DFT results

HSE06 under pressure (with r²SCAN's cells and pressures) run on C2 N4 Sr3 Te1 in P-3m1 finished: HSE06 band gap volume deformation potential = 2.45 eV, change in the lowest direct HSE06 energy gap per unit volumetric strain = 2.45 eV
HSE06 under pressure (with r²SCAN's cells and pressures) run on B1 Se3 Tl1 in Cc finished: HSE06 band gap volume deformation potential = 1.94 eV, change in the lowest direct HSE06 energy gap per unit volumetric strain = 0.99 eV, abs(∂Eg/∂ln V) (HSE06) = 1.94 eV